We ran DFT (r2SCAN) on NaBa2IrO6 (Fm-3m) and found that its energy of formation is -2.0 eV per atom.